Calculated properties

At the the RPA on formation and cohesion (on r2SCAN's orbitals) level, cubic LaAlO₃ shows a formation energy by the RPA of -3.63 eV per atom. In experiments on LaAlO3 (perovskite, R-3c), the formation enthalpy is -1801.6 kJ/mol, or -3.7345 eV/atom (298 K).